When AgKF6 [R-3m] is calculated with PET-MAD-S 1.6+D3(BJ) (machine-learned potential), the formation energy per atom is -1.47 eV atom⁻¹. When Sn3InAg2 [Fmm2] is calculated with TPSS (remark: doubtful: it includes the strain energy of another functional's geometry), the formation energy per atom is -0.05 eV atom⁻¹. We ran HSE06 on Al8CuRuW2 [P312] (remark: doubtful: it includes the strain energy of another functional's geometry) and found that its formation energy per atom is -0.10 eV atom⁻¹. When TaTiB4 [Pmmm] (1 + 1 superlattice) is calculated with PET-MAD-S 1.6 (machine-learned potential), the formation energy per atom is -0.94 eV atom⁻¹. We ran PBEsol on BaZn2GeSi [I4mm] and found that its formation energy per atom is -0.39 eV atom⁻¹. We ran PET-OMAD-S (machine-learned potential) on Pb2SeTe [C2/m] and found that its formation energy per atom is -0.44 eV atom⁻¹. We ran PBEsol on PtRh4 [I4/m] and found that its formation energy per atom is -0.02 eV atom⁻¹. We ran r2SCAN+D3(BJ) on In5As4Sb [Imm2] and found that its formation energy per atom is -0.33 eV atom⁻¹. When Pt3PdTe4 [C2/m] is calculated with r2SCAN, the formation energy per atom is -0.23 eV atom⁻¹. When ZrAsP [P4/nmm] is calculated with r2SCAN, the formation energy per atom is -1.01 eV atom⁻¹. We ran r2SCAN on Sn8GeSi [I-4] and found that its formation energy per atom is 0.04 eV atom⁻¹. We ran PBEsol on VNb2TiN4 [Pmm2] and found that its formation energy per atom is -1.41 eV atom⁻¹.